* orthorhombic ZrTe₅ (#63): r²SCAN+D4 volume 34 Å³/atom
* MgAuZn2 (Cmcm): DFT-r2SCAN bulk modulus 85 GPa
* orthorhombic ScPdP (#62), (001) surface plane: RPBE adsorption energy of whole N2 in RPBE -0.25 eV
* orthorhombic LaRu₂B₂ (#70), (100) surface plane: DFT-r2SCAN surface energy 1.9 J/m2
* rhombohedral CdGa₄P₄S (#160), wavelength: 589: DFT-HSE06 refractive index at 589 nm on HSE06's bands 3.01, birefringence at 589 nm on HSE06's bands 0.001
* monoclinic Ni₈As₂P (#12): DFT-r2SCAN density 8.64 g/cm³, energy above competing phases 34 meV/atom, cohesive energy 4.46 eV/atom, states at Fermi level 0.41 per eV per atom
* tetragonal YZr₂N₃ (#139), Na as a dilute alloying solute: DFT-r2SCAN heat of solution of Na -0.52 eV, heat of solution of Na at saturation -0.21 eV, change of volume by one atom of Na 2.0 Å³
* Mn2ZnGa (P4/mmm): DFT-r2SCAN energy of the cheapest swap of two unlike atoms 0.11 eV